DFT results

KMgTeI (space group P3m1, #156) / GGA-PBEsol / ΔE_f -1.15 eV atom⁻¹